First-principles data

Q: What does HSE06 give for Te<sub>As</sub>–O<sub>As</sub> in gallium arsenide?
A: The metastable ε(+2/+1) − E<sub>v</sub> is 0.82 eV and the metastable E<sub>c</sub> − ε(+2/+1) is 0.52 eV.

Q: What does r²SCAN with HSE06 band edges give for S<sub>O</sub> in phosphorus pentoxide (No. 43) (Wyckoff site 16b, x = 0.08, y = 0.31, z = 0.02) (remark: further charges may be stable)?
A: The ε(+2/+1) − E<sub>v</sub> is 1.23 eV, the E<sub>c</sub> − ε(+2/+1) is 6.39 eV, the ε(+1/0) − E<sub>v</sub> is 1.87 eV and the E<sub>c</sub> − ε(+1/0) is 5.75 eV.

Q: What does HSE06 give for Nb on Th's site in ThNI (P4/nmm)?
A: The ε(+1/0) − E<sub>v</sub> is 1.74 eV, the E<sub>c</sub> − ε(+1/0) is 1.98 eV, the ε(0/-1) − E<sub>v</sub> is 3.28 eV and the E<sub>c</sub> − ε(0/-1) is 0.43 eV.

Q: What does HSE06 give for Fe<sub>Cu</sub> in Cu<sub>3</sub>GaAl<sub>2</sub>Se<sub>6</sub> (No. 5) (2a site at (0, 0, 0))?
A: The ε(+1/0) − E<sub>v</sub> is 1.16 eV and the E<sub>c</sub> − ε(+1/0) is 0.75 eV.

Q: What does r²SCAN with HSE06 band edges give for Se<sub>P</sub> in skutterudite iridium triphosphide (No. 204)?
A: The N<sub>unpaired</sub> (q = +1) is 0.00, the N<sub>unpaired</sub> (q = 0) is 1 and the N<sub>unpaired</sub> (q = -1) is 0.00.

Task: estimate the HSE06 result for Mg on Hf's site next to Mg on Hf's site in HfO2 (Pca21) (remark: the host may rearrange around Mg_Hf–Mg_Hf(0)).
Answer: ε(0/-2) − E<sub>v</sub> 1.33 eV and E<sub>c</sub> − ε(0/-2) 4.75 eV

Q: What does r²SCAN+rVV10 with HSE06 band edges give for Nb<sub>V</sub> in vanadium pentoxide (No. 62) (Wyck. 4c, x/a = 0.37, y/b = 0.25, z/c = 0.02)?
A: The ε(+2/0) − E<sub>v</sub> is 1.13 eV and the E<sub>c</sub> − ε(+2/0) is 2.43 eV.

Task: estimate the r²SCAN+rVV10 with HSE06 band edges result for H<sub>i</sub> in In<sub>3</sub>AlSb<sub>4</sub> (No. 121).
Answer: ε(+1/-1) − E<sub>v</sub> 0.38 eV and E<sub>c</sub> − ε(+1/-1) 0.45 eV

Task: estimate the HSE06 result for Ga<sub>Si</sub>–Al<sub>Si</sub> in low quartz (silica) (remark: shallow levels aren't counted).
Answer: lowest charge at which the defect is stable -2 e

Q: What does HSE06 give for N on O's site next to interstitial H in InGaZnO4 (P2/m) (an ordered alloy) (remark: N_O–H_i(+5) may not be converged; shallow levels aren't counted)?
A: The highest stable q is 5 e.

Q: What does r²SCAN+U give for a Sr<sub>2</sub>CoF<sub>6</sub>(10-2) slab (No. 14) (F-terminated, with F and Sr beneath, from the bulk band edges)?
A: The E<sub>vac</sub> − E<sub>VBM</sub> is 6.54 eV.

Q: What does r²SCAN+rVV10 give for CoTeS (No. 156)?
A: The exfoliation energy normalised by in-plane area is 33.1 meV/Å^2, the E<sub>exf</sub> per atom is 116 meV per atom, the density of states D(E<sub>F</sub>) of the free-standing layer is 0.36 per eV per atom, the work function difference ΔΦ between the two faces of the monolayer is 1.34 eV and the monolayer thickness between outermost atomic centers is 2.85 angstrom.